Computed values

crystal & space group & functional & volume [Å³ per atom] \\
\hline
AgSn$_2$P$_3$ & Cc, No. 9 & DFT-PBEsol & 24.3 \\
MgCd$_4$Se$_5$ & I-4m2, No. 119 & WC & 28.0 \\